rhombohedral CdCaTe2 in R-3m, rhombohedral was studied in r²SCAN+rVV10, where its heat of formation equals -1.12 eV/atom.
Within DFT (r2SCAN), orthorhombic Zn2La2O5 in Pnma, orthorhombic is found to have a volumetric mass density of 6.49 g/cm^3, a formation energy with respect to competing phases of 52 meV/atom and a cohesive energy of 5.50 eV/atom.